{"formula": "lanthanum ruthenium silicide (LaRu₂Si₂)", "sg": "I4/mmm, tetragonal", "case": "elements: metals", "xc": "r²SCAN", "lowest E_f (antisite pair) [eV]": 3.93}
{"formula": "MgMoN2", "sg": "P-6m2", "case": "elements: metals", "xc": "r²SCAN", "lowest E_f (antisite pair) [eV]": 4.80}
{"formula": "scandium palladium arsenide (ScPdAs)", "sg": "F4̄3m, cubic", "case": "elements: metals", "xc": "r²SCAN", "remark": "another defect is cheaper", "lowest E_f (antisite pair) [eV]": 5.31}
{"formula": "Fe₂Pt intermetallic", "sg": "I4/mmm, tetragonal", "case": "elements: metals", "xc": "r²SCAN", "lowest E_f (antisite pair) [eV]": 0.12}
{"formula": "lithium zinc nitride (Li₁₃Zn₄N₇)", "sg": "R3m, rhombohedral", "case": "elements: metals", "xc": "r²SCAN", "lowest E_f (antisite pair) [eV]": 0.21}
{"formula": "TaIrSi", "sg": "Pnma", "case": "elements: metals", "xc": "r²SCAN", "lowest E_f (antisite pair) [eV]": 2.88}